Task: estimate the GGA-PBE result for AuBrOSr (Cmcm, orthorhombic).
Answer: atomic volume 27.1 Å3/atom